At the TASK on r²SCAN geometries level, SiGe (F-43m) with Se on 1.56% of the Si sites (3.7×10²⁰ cm⁻³) (ordered alloy, periodic array of neutral dopants, at the undoped r2SCAN lattice, site symmetry -43m, no spin-orbit coupling) (remark: not checked against measurements; its carriers are neither clearly free nor bound) shows a calculated mean energy of the impurity band in the gap (above the valence band edge) of 0.88 eV, a calculated bottom of the impurity band in the gap (above the valence band edge) of 0.50 eV, a calculated top of the impurity band in the gap (above the valence band edge) of 1.01 eV, a filling of the impurity band in the gap of 98 %, a share on Se of the impurity band in the gap of 12 % and a share on Se's neighbors of the impurity band in the gap of 44 %.
At the TASK on r²SCAN geometries level, the F-43m phase of GaSb with C-for-Ga substitution at 6.25% of the Ga positions (doping level 1.1×10²¹ cm⁻³) (non-SOC calculation, ordered array of charge-neutral dopants, undoped r2SCAN+rVV10 cell parameters) (remark: not checked against measurements; its carriers are neither clearly free nor bound) shows a calculated mean energy of the impurity band in the gap (above the valence band edge) of 0.72 eV, a calculated bottom of the impurity band in the gap (above the valence band edge) of 0.00 eV, a calculated top of the impurity band in the gap (above the valence band edge) of 0.90 eV, a filling of the impurity band in the gap of 51 %, a share on C of the impurity band in the gap of 13 % and a share on C's neighbors of the impurity band in the gap of 40 %.